Within DFT-LDA, a sheet of CoTe2 [P-3m1] (2 layers) is found to have a work function of 5.05 eV. the (100) RbNiFeAs₂ surface [I4̄m2] (5.7 Å film) was studied in DFT (PBE) (remark: doubtful), where its work function equals 3.57 eV.